DFT results

β-Si3N4(0001) with a mixed termination of 6.0 OH nm⁻² and 6.0 NH nm⁻², etch step (*N)2(*NH)Si(OH) + HF(g) → (*N)2SiF(OH)···*NH2 (HF adding across the Si-N back bond (to *NH), with a neighbouring group of the surface as the proton's relay), simulation cell of 1.50 nm² by HSE06-D3(BJ)//r2SCAN+rVV10 with a ωB97M-V cluster correction (remark: r2SCAN+rVV10 missed its lab check on barriers; the surface is metastable, as it has a lower form) => energy barrier from the adsorbed reactants to the transition state 1.05 eV, barrier height relative to the separated reactants 0.62 eV, reverse barrier 0.18 eV
the gas-phase reaction Ta(OEt)5 → Ta(OH)(OEt)4 + C2H4 by CCSD(T)//PBE0-D3(BJ) (remark: not checked against measurements) => molar enthalpy of reaction, Δ_rH_m, at 298 K 61.4 kJ/mol
reaction Rh(acac)(cod)* → Rh(cyclo[CH2CH2CHCHCH2CHCHCH])(acac)* + H* on Rh(111) precovered with 2.5 CH3 per nm², 1.57 nm² cell, acac: acetylacetonate, cod: 1,5-cyclooctadiene by harmonic transition-state theory on optB88-vdW//rev-vdW-DF2 (remark: the same calculation in rev-vdW-DF2 missed its lab check on clean surfaces' barriers; the layer rearranges into a higher form than its reference, and a lower one may exist; the search may have missed a lower arrangement of the layer; may be too fast, as any rise to the separated fragments isn't counted) => log₁₀ of the forward rate constant k_f (s⁻¹) at 200 °C 3.3, log₁₀ of the forward rate constant k_f (s⁻¹) at 300 °C 4.9, log₁₀ of the forward rate constant k_f (s⁻¹) at 400 °C 6.1
fluorine-passivated β-Ga2O3(010) with 11.6 fluorine atoms per nm², ligand transfer F* + AlCl(CH3)2 → CH3* + AlFCl(CH3), which hands CH3 to a top Ga atom (originally bonded to 3 F and 2 O), surface area of 1.37 nm² per cell by ωB97M-V//r2SCAN+rVV10 (remark: not checked against measurements; the surface is metastable, as it has a lower form) => adsorption energy E_ads prior to reaction, with negative values for exothermic adsorption -2.07 eV, overall reaction energy, separated reactants to separated products -0.95 eV, final-state energy before desorption, relative to the separated reactants -2.76 eV, E_des of the gaseous product 1.81 eV
alpha-cristobalite SiO2 (101) surface, single silanol coverage 4.9 /nm², reaction O-TaCl4* + BEt3 → O-TaEtCl3* + BEt2Cl (ligand swap with a co-reactant; following O-H* + TaCl5 → O-TaCl4* + HCl; the grafted Ta is bonded to one O and one OH of the surface), A = 1.63 nm² per surface cell by transition-state theory on ωB97M-V//r2SCAN+rVV10 (remark: not checked against measurements; a higher saddle may lie on the way) => log k (base 10, s⁻¹) referenced to the adsorbed state, T = 100 °C -3.4, log k (base 10, s⁻¹) referenced to the adsorbed state, T = 200 °C 0.0, log k (base 10, s⁻¹) referenced to the adsorbed state, T = 300 °C 2.2, log k (base 10, s⁻¹) referenced to the adsorbed state, T = 400 °C 3.8
wurtzite AlN co-doped with Li (8.33% of cation sites) and Ta (8.33% of cation sites), no applied stress, one SQS realization with cell contents Al40Li4Ta4N48, uniformly poled (one domain) by DFT-LDA (remark: not checked against measurements) => piezoelectric stress coefficient e33 2.56 C/m2, piezoelectric stress coefficient e31 -0.74 C/m2, piezoelectric stress coefficient e15 -0.29 C/m2, piezoelectric modulus e31,f of a laterally clamped film -2.09 C/m2
GaAs (F-43m) with C on 1.56% of the Ga sites (3.4×10²⁰ cm⁻³), periodic array of neutral dopants, at the undoped r2SCAN lattice, no spin-orbit coupling by LAK on r2SCAN geometries (remark: not checked against measurements) => energy of the L valley above the CBM (undoped) 0.271 eV
Ru(0001) (clean surface), reaction [C6H17N2Si]* + HfCp2Cl2 → Cl* + [C6H17N2Si]Hf(C5H5)2Cl* (HfCp2Cl2 = dichlorobis(cyclopentadienyl)hafnium) at a full inhibitor layer of bis(dimethylamino)dimethylsilane (bound by SiMe2(NMe2)2 → SiC6H17N2* + ½ H2; 1.9 per nm²), supercell area 1.57 nm², p_gas = 10 Pa by transition-state theory on r2SCAN+rVV10 (remark: not checked against measurements; from a constrained structure, not a true saddle; the true top may be higher; with estimated vibrations) => log10 A (s⁻¹), reaction from the adsorbed state, 250 °C 11.6, common logarithm of the forward reaction rate coefficient (per second, from the adsorbed state) at 250 °C -7.1
amorphous ternary oxide containing indium and gallium in a mole ratio of 1 to 5, Ga atom (neighbours O at 1.84, 1.86, 1.88 and 1.97 Å; nearest metal Ga at 2.74 Å; 4.12 Å from the defect) at an O vacancy (charge +1; the missing O was bonded to 1 In and 2 Ga; nearest metals Ga at 1.8 Å, In at 2.0 Å, Ga at 2.5 Å, Ga at 3.4 Å and Ga at 3.5 Å) by LAK on r2SCAN geometries (remark: a learned potential made the glass) => l = 0 component of the spin population in the atom's PAW augmentation sphere 0.008 electrons, p-orbital spin population in the atom's PAW sphere 0.006 electrons, local d spin magnetization in the PAW sphere 0.001 electrons
the reaction Al(CH3CH(CH2)CH3)2I* → Al(CH3CH(CH2)CH3)I* + CH3CH(CH2)CH3* on Al-terminated θ-CuAl2(001) by rev-vdW-DF2 (remark: this method puts whole depositions too far uphill) => surface reaction energy ΔE, each adsorbate in its own cell -0.14 eV
otherwise H-covered Si(001)-(2×1) with SB steps (rebonded), reaction H2O(g) → OH* + H* (dissociative adsorption) at the two atoms of the upper terrace's last dimer (bare Si and bare Si), A = 4.73 nm² per surface cell by transition-state theory on HSE06-D3(BJ)//r2SCAN+rVV10 with a CCSD(T) cluster correction (remark: r2SCAN+rVV10 missed its lab check on barriers) => log₁₀ of the rate of crossing the barrier from the gas, per free site, in s⁻¹, at p = 1 Torr and T = 400 °C 3.8, log₁₀ of the rate of crossing the barrier from the gas, per free site, in s⁻¹, at p = 1 Torr and T = 600 °C 3.5, log₁₀ of the rate of crossing the barrier from the gas, per free site, in s⁻¹, at p = 1 Torr and T = 800 °C 3.3, log₁₀ of the rate of crossing the barrier from the gas, per free site, in s⁻¹, at p = 1 Torr and T = 1000 °C 3.2, log k (base 10, s⁻¹) referenced to the adsorbed state, T = 400 °C 11.3, log k (base 10, s⁻¹) referenced to the adsorbed state, T = 600 °C 11.5
CHCH2OH* → CCH2OH* + H* on Ir(111) by harmonic transition-state theory on RPBE//rev-vdW-DF2 => log₁₀ of the forward rate constant k_f (s⁻¹) at 200 °C 10.6, log₁₀ of the forward rate constant k_f (s⁻¹) at 300 °C 11.0, log₁₀ of the forward rate constant k_f (s⁻¹) at 400 °C 11.3, log10 of the reverse reaction rate per site in s⁻¹ at unit coverages and 300 °C 3.6